InGaAlN3 [Cmc21] / GGA-PBE (remark: doubtful: it includes the strain energy of another functional's geometry) / formation energy: -0.50 eV/atom
CoAuSn8 [C222] / WC (remark: doubtful: it includes the strain energy of another functional's geometry) / formation energy: -0.12 eV/atom
CdIn2S4 [Fd-3m] / GGA-PBEsol / formation energy: -0.65 eV/atom
Ti2Si4C5 [R-3m] / PET-MAD-S 1.6 (machine-learned potential) (remark: doubtful: it includes the strain energy of another functional's geometry) / formation energy: -0.31 eV/atom
BaTaTe3 [P6_3/mmc] / DFT-LDA (remark: doubtful: it includes the strain energy of another functional's geometry) / formation energy: -0.81 eV/atom
SrMgF4 [P4/mmm] / GGA-PBEsol / formation energy: -3.56 eV/atom
In2GaAs3 [P3m1] / r2SCAN+D4 / formation energy: -0.37 eV/atom
In2CN [P4/mmm] / PET-MAD-S 1.6 (machine-learned potential) / formation energy: 0.76 eV/atom
Ti6IrAu [Pm-3] / MACE-MPA-0 (machine-learned potential) / formation energy: -0.47 eV/atom
Zr2WC [P6_3/mmc] / PET-OMat-S (machine-learned potential) / formation energy: -0.17 eV/atom
Ho2Fe17C [C2/m] / GGA-PBE / formation energy: -0.04 eV/atom
SrTiNi2As2 [R3m] / vdW-DF-cx / formation energy: -0.70 eV/atom